CH2OH adsorbed on Ru(10-15) precovered with 1.8 (Cp) per nm², 1.69 nm² cell; RPBE//rev-vdW-DF2 (remark: the same calculation in rev-vdW-DF2 missed its lab check on clean surfaces; the clean surface's cell may differ in width); shift in adsorption energy vs. the clean surface (positive if weaker): 0.33 eV